Calculated properties

When a C atom (bonded to 3 H and C; 5.3 Å above the adsorbate-free surface's top heavy atom; one of 3 alike) of intact adsorbed Zr(NEtMe)4 on OH-terminated amorphous Al2O3 (7.2 OH nm⁻²) (coverage 0.45 per nm²) is calculated with HSE06 ΔSCF on r²SCAN+rVV10 geometries (remark: its lab check passed, but had no case like this; one small patch, and a learned potential made the glass; the surface is metastable, as it has a lower form; at best metastable, as a reacted form is lower; a bond of the surface opens), the C 1s binding energy (referenced to the vacuum level of the adsorbate-free surface, calibrated to one measured line) is 290.21 eV.

We ran HSE06 ΔSCF on r²SCAN+rVV10 geometries on a C atom (in C10H10Ni; bonded to H and 2 C, and to Si of the surface) of reacted NiCp2 (turned into C11H13Ni (with CH3 from the slab, on Si)) on low-cristobalite SiO2 (101) facet carrying trimethylsilyloxy groups at 2.4/nm² and OH at 2.4/nm² (coverage 0.61 per nm²) (remark: its lab check passed, but had no case like this; one of several forms of this termination; other products may be lower) and found that its C 1s binding energy (referenced to the vacuum level of the adsorbate-free surface, calibrated to one measured line) is 288.60 eV.

When a C atom (in C7H5CoO2; bonded to O and Co, and to N of the surface) of reacted CoCp(CO)2 (turned into C7H7CoNO2 (with NH2 from the slab, on Hf)) on aminated m-HfO2(001) with 3.8 bridging NH2/nm² and 3.8 bridging OH/nm² (coverage 0.95 per nm²) is calculated with PBEsol ΔSCF on r²SCAN+rVV10 geometries (remark: its lab check passed, but had no case like this; the surface is metastable, as it has a lower form; other products may be lower; less sure, as electrons probably drifted into a level that the hole pulls down), the C 1s binding energy (referenced to the vacuum level of the adsorbate-free surface, calibrated to one measured line) is 291.55 eV.